First-principles data

formula & space group & case & method & density of states within about 0.2 eV of the Fermi level [states/eV per atom] \\
\hline
SrTlB2O6 & R-3 & - & PBEsol+D3(BJ) & 0.483 \\
Tl4SSe & C2/m & -2.4% biaxial strain in the (010) plane & HSE06 hybrid DFT & 0.044 \\